Q: What does r²SCAN give for Ga5NAs3Sb (space group R3m)?
A: The energy of formation is -0.20 eV/atom.

Q: What does HSE06 give for Sr2PtZn3Ga4 (space group P-4m2)?
A: The energy of formation is -0.47 eV/atom.

Q: What does PET-OMat-S (machine-learned potential) give for CoNi12Cu3 (space group P4/mmm)?
A: The energy of formation is 0.02 eV/atom.

Task: estimate the OFR2 result for CaFeBi2O6 (space group R3) (remark: doubtful: it includes the strain energy of another functional's geometry).
Answer: energy of formation -1.62 eV/atom

As measured, HfN (cubic, Fm-3m) has a formation enthalpy of -88.24 kcal/mol.
Task: estimate the r²SCAN result for HfN (space group P6_3/mmc) (started as P63/mmc).
Answer: energy of formation -1.86 eV/atom

Q: What does GGA-PBEsol give for ZnHfO3 (space group R-3)?
A: The energy of formation is -2.69 eV/atom.

Task: estimate the r2SCAN+D3(BJ) result for CuIrCl6 (space group C2/m) (remark: doubtful: it includes the strain energy of another functional's geometry).
Answer: energy of formation -0.62 eV/atom

Q: What does optB86b-vdW give for ordered BeSiP1.5As0.5 (space group Pm) (P1 order with 50% unlike pairs) (remark: doubtful: it includes the strain energy of another functional's geometry)?
A: The energy of formation is -0.28 eV/atom.

Task: estimate the SevenNet-0 (machine-learned potential) result for Sr2ZrRuO6 (space group I4/m).
Answer: energy of formation -2.53 eV/atom

Q: What does rSCAN give for Hf2N (space group I4_1/amd) (remark: doubtful: it includes the strain energy of another functional's geometry)?
A: The energy of formation is -1.41 eV/atom.

Task: estimate the HSE06 result for Ta2Nb3Ag (space group Cmmm).
Answer: energy of formation 0.17 eV/atom

Q: What does HSE06 give for Ti4Ir2Si3Ge (space group Immm) (remark: doubtful: it includes the strain energy of another functional's geometry)?
A: The energy of formation is -0.97 eV/atom.

Q: What does BEEF-vdW give for TaMo2Se2Te4 (space group P3m1)?
A: The energy of formation is -0.41 eV/atom.

Q: What does r²SCAN give for PbZn2SnSe4 (space group Pmmm)?
A: The energy of formation is -0.40 eV/atom.

Task: estimate the r²SCAN result for LiSeAsTe (space group Cm).
Answer: energy of formation -0.47 eV/atom

Q: What does r²SCAN give for Co4SiGe (space group Pmc21) (remark: doubtful)?
A: The energy of formation is -0.17 eV/atom.